Computed values

r²SCAN predicts that CuPdRu$_2$Sc$_4$ in No. 166 has an electrons per atom (filled shells, Cu 3d) of 9.7 and a band centre from the Fermi level (filled shells, Cu 3d) of -3.44 eV.
r²SCAN gives Pt$_9$RuCr$_2$ in No. 123 an electrons per atom (filled shells, Cr 3d) of 4.9, a band centre from the Fermi level (filled shells, Cr 3d) of -2.11 eV, an electrons per atom (filled shells, Ru 4d) of 7.1, a band centre from the Fermi level (filled shells, Ru 4d) of -2.98 eV, an electrons per atom (filled shells, Pt 5d) of 8.9 and a band centre from the Fermi level (filled shells, Pt 5d) of -3.70 eV.
r²SCAN gives AuPd$_6$Sb in No. 123 an electrons per atom (filled shells, Sb 5p) of 3.0 and a band centre from the Fermi level (filled shells, Sb 5p) of -4.86 eV.
r²SCAN predicts that Ba5AgGa2 in I4/mcm has an electrons per atom (filled shells, Ga 4p) of 3.1 and a band centre from the Fermi level (filled shells, Ga 4p) of -1.14 eV.
r²SCAN+rVV10 predicts that ScMnLa$_2$Se$_6$ in No. 14 has an electrons per atom (filled shells, Se 4p) of 4.7 and a band centre from the Fermi level (filled shells, Se 4p) of -2.38 eV.
r²SCAN+rVV10 predicts that InBeCsI$_4$ in No. 11 has an electrons per atom (filled shells, Cs 5p) of 6.0, a band centre from the valence band top (filled shells, Cs 5p) of -8.14 eV, an electrons per atom (filled shells, In 5s) of 2.0, a band centre from the valence band top (filled shells, In 5s) of -2.66 eV, an electrons per atom (filled shells, In 5p) of 0.9 and an electrons per atom (filled shells, I 5p) of 5.3.
r²SCAN gives V3SbO9 in Cc an electrons per atom (filled shells, O 2p) of 4.8 and a band centre from the valence band top (filled shells, O 2p) of -2.91 eV.
r²SCAN gives AlRuW in No. 63 an electrons per atom (filled shells, W 5d) of 4.9, a band centre from the Fermi level (filled shells, W 5d) of -3.08 eV, an electrons per atom (filled shells, Ru 4d) of 7.5, a band centre from the Fermi level (filled shells, Ru 4d) of -2.63 eV, an electrons per atom (filled shells, Al 3p) of 2.1 and a band centre from the Fermi level (filled shells, Al 3p) of -3.83 eV.